DFT results

formula; space group; case; theory; remark; result
Sr5Te4Se; I4/mmm, no. 139; mobile electrons; HSE06 + spin-orbit coupling; -; "Seebeck coefficient at 300 K (doping 1e+18 per cm³) -474 μV/K; Seebeck coefficient at 300 K (doping 1e+19 per cm³) -281 μV/K; Seebeck coefficient at 300 K (doping 1e+20 per cm³) -109 μV/K; Seebeck coefficient at 300 K (doping 1e+21 per cm³) -29 μV/K"
BaMgP2O7; P21/c, no. 14; mobile electrons; HSE06 + spin-orbit coupling; -; "Seebeck coefficient at 300 K (doping 1e+18 per cm³) -406 μV/K; Seebeck coefficient at 300 K (doping 1e+19 per cm³) -215 μV/K; Seebeck coefficient at 300 K (doping 1e+20 per cm³) -69 μV/K"
Ba5OSe4; I4, no. 79; mobile holes (h⁺); r2SCAN + spin-orbit coupling; -; "Seebeck coefficient at 300 K (doping 1e+18 per cm³) 538 μV/K; Seebeck coefficient at 300 K (doping 1e+19 per cm³) 344 μV/K; Seebeck coefficient at 300 K (doping 1e+20 per cm³) 182 μV/K; Seebeck coefficient at 300 K (doping 1e+21 per cm³) 78 μV/K"
YCuHfS4; Imma, no. 74; mobile holes (h⁺); HSE06 + spin-orbit coupling; -; "Seebeck coefficient at 300 K (doping 1e+18 per cm³) 434 μV/K; Seebeck coefficient at 300 K (doping 1e+19 per cm³) 243 μV/K; Seebeck coefficient at 300 K (doping 1e+20 per cm³) 98 μV/K; Seebeck coefficient at 300 K (doping 1e+21 per cm³) 54 μV/K"
PtIn6Si2O9; Fm-3m, no. 225; mobile holes (h⁺); r2SCAN + spin-orbit coupling; -; "Seebeck coefficient at 300 K (doping 1e+18 per cm³) 738 μV/K; Seebeck coefficient at 300 K (doping 1e+19 per cm³) 540 μV/K; Seebeck coefficient at 300 K (doping 1e+20 per cm³) 343 μV/K; Seebeck coefficient at 300 K (doping 1e+21 per cm³) 153 μV/K"
CoP2; P21/c, no. 14; mobile holes (h⁺); r2SCAN + spin-orbit coupling; The undoped crystal's own electrons and holes change the coefficient by 10 μV/K or more up to 10¹⁹ per cm³ at 600 K and up to 10²⁰ at 900 K, and the second set's often at heavier doping and lower temperature too. Those values hang on the gap, and on giving electrons and holes the same relaxation time. r2SCAN usually makes a gap too narrow. HSE06 gives these bands a gap of 0.77 eV; "Seebeck coefficient at 300 K (doping 1e+18 per cm³) 475 μV/K; Seebeck coefficient at 300 K (doping 1e+19 per cm³) 283 μV/K; Seebeck coefficient at 300 K (doping 1e+20 per cm³) 137 μV/K; Seebeck coefficient at 300 K (doping 1e+21 per cm³) 73 μV/K"
Ge3Si13; P1, no. 1; mobile holes (h⁺); r2SCAN + spin-orbit coupling; The undoped crystal's own electrons and holes change the coefficient by 10 μV/K or more up to 10¹⁹ per cm³ at 900 K, and the second set's often at heavier doping and lower temperature too. Those values hang on the gap, and on giving electrons and holes the same relaxation time. r2SCAN usually makes a gap too narrow. HSE06 gives these bands a gap of 1.07 eV; "Seebeck coefficient at 300 K (doping 1e+18 per cm³) 480 μV/K; Seebeck coefficient at 300 K (doping 1e+19 per cm³) 291 μV/K; Seebeck coefficient at 300 K (doping 1e+20 per cm³) 136 μV/K; Seebeck coefficient at 300 K (doping 1e+21 per cm³) 29 μV/K"
Mg4Se3S; Pmn21, no. 31; mobile holes (h⁺); r2SCAN + spin-orbit coupling; -; "Seebeck coefficient at 300 K (doping 1e+18 per cm³) 574 μV/K; Seebeck coefficient at 300 K (doping 1e+19 per cm³) 378 μV/K; Seebeck coefficient at 300 K (doping 1e+20 per cm³) 202 μV/K; Seebeck coefficient at 300 K (doping 1e+21 per cm³) 69 μV/K"
AlH3; R-3c, no. 167; mobile electrons; r2SCAN + spin-orbit coupling; -; "Seebeck coefficient at 300 K (doping 1e+18 per cm³) -358 μV/K; Seebeck coefficient at 300 K (doping 1e+19 per cm³) -173 μV/K; Seebeck coefficient at 300 K (doping 1e+20 per cm³) -50 μV/K"
MgGaAlTeSe3; P1, no. 1; mobile holes (h⁺); r2SCAN + spin-orbit coupling; -; "Seebeck coefficient at 300 K (doping 1e+18 per cm³) 606 μV/K; Seebeck coefficient at 300 K (doping 1e+19 per cm³) 410 μV/K; Seebeck coefficient at 300 K (doping 1e+20 per cm³) 232 μV/K; Seebeck coefficient at 300 K (doping 1e+21 per cm³) 94 μV/K"
Sr2MgH6; P-3m1, no. 164; mobile holes (h⁺); HSE06 + spin-orbit coupling; -; "Seebeck coefficient at 300 K (doping 1e+18 per cm³) 622 μV/K; Seebeck coefficient at 300 K (doping 1e+19 per cm³) 424 μV/K; Seebeck coefficient at 300 K (doping 1e+20 per cm³) 228 μV/K; Seebeck coefficient at 300 K (doping 1e+21 per cm³) 56 μV/K"
As2TeSe2; R3m; electrons; r2SCAN + spin-orbit coupling; The undoped crystal's own electrons and holes change the coefficient by 10 μV/K or more up to 10¹⁸ per cm³ at 600 K and up to 10¹⁹ at 900 K, and the second set's often at heavier doping and lower temperature too. Those values hang on the gap, and on giving electrons and holes the same relaxation time. r2SCAN usually makes a gap too narrow. HSE06 gives these bands a gap of 0.69 eV; "Seebeck coefficient at 300 K (doping 1e+18 per cm³) -363 μV/K; Seebeck coefficient at 300 K (doping 1e+19 per cm³) -208 μV/K; Seebeck coefficient at 300 K (doping 1e+20 per cm³) -97 μV/K; Seebeck coefficient at 300 K (doping 1e+21 per cm³) -49 μV/K"
orthorhombic BaTiO3; -; mobile holes (h⁺); r2SCAN + spin-orbit coupling; -; "Seebeck coefficient at 300 K (doping 1e+18 per cm³) 708 μV/K; Seebeck coefficient at 300 K (doping 1e+19 per cm³) 510 μV/K; Seebeck coefficient at 300 K (doping 1e+20 per cm³) 314 μV/K; Seebeck coefficient at 300 K (doping 1e+21 per cm³) 131 μV/K"
Ba2V2O7; P-1; electrons; HSE06 + spin-orbit coupling; The electrons are so heavy that they may hop rather than move in bands, which the calculation assumes; "Seebeck coefficient at 300 K (doping 1e+18 per cm³) -743 μV/K; Seebeck coefficient at 300 K (doping 1e+19 per cm³) -544 μV/K; Seebeck coefficient at 300 K (doping 1e+20 per cm³) -345 μV/K; Seebeck coefficient at 300 K (doping 1e+21 per cm³) -141 μV/K"
Pb3ZrTi2O9; Pmm2, no. 25; mobile holes (h⁺); HSE06 + spin-orbit coupling; -; "Seebeck coefficient at 300 K (doping 1e+18 per cm³) 484 μV/K; Seebeck coefficient at 300 K (doping 1e+19 per cm³) 289 μV/K; Seebeck coefficient at 300 K (doping 1e+20 per cm³) 118 μV/K; Seebeck coefficient at 300 K (doping 1e+21 per cm³) 29 μV/K"
HfNBr; Pmmn, no. 59; mobile electrons; HSE06 + spin-orbit coupling; -; "Seebeck coefficient at 300 K (doping 1e+18 per cm³) -494 μV/K; Seebeck coefficient at 300 K (doping 1e+19 per cm³) -296 μV/K; Seebeck coefficient at 300 K (doping 1e+20 per cm³) -104 μV/K; Seebeck coefficient at 300 K (doping 1e+21 per cm³) -11 μV/K"